DFT results

We ran transition-state theory on optB88-vdW//r2SCAN+rVV10 on HfCl4 adsorbed on a full inhibitor layer of butanoic acid (bound by nPrCOOH + OH* → C4H7O2* + H2O; 3.4 per nm²) on amorphous SiO2 with 4.1 OH per 100 Å² of surface (supercell area of 1.45 nm²) (remark: not checked against measurements; one patch of a glass that a learned potential made; the slab has a lower form; with estimated vibrations) and found that its activation energy of non-dissociative desorption at 250 °C (Arrhenius) is 1.67 eV, its log10 of the rate constant for non-dissociative desorption in s⁻¹ at 150 °C is -1.9, its log10 of the rate constant for non-dissociative desorption in s⁻¹ at 250 °C is 1.9 and its log10 of the rate constant for non-dissociative desorption in s⁻¹ at 350 °C is 4.5. When TiCl4 adsorbed on a full inhibitor layer of acetylacetone (enol) (bound by Hacac + NH2* → C5H7O2* + NH3; 3.4 per nm²) on NH2/NH-terminated amorphous Si3N4 (4.3 NH2/nm², 4.3 NH/nm²) (supercell area of 1.16 nm²) is calculated with transition-state theory on HSE06-D3(BJ)//r2SCAN+rVV10 (remark: not checked against measurements; one patch of a glass that a learned potential made; the slab has a lower form; with estimated vibrations), the activation energy of non-dissociative desorption at 250 °C (Arrhenius) is 0.97 eV, the log10 of the rate constant for non-dissociative desorption in s⁻¹ at 150 °C is 5.4, the log10 of the rate constant for non-dissociative desorption in s⁻¹ at 250 °C is 7.7 and the log10 of the rate constant for non-dissociative desorption in s⁻¹ at 350 °C is 9.2.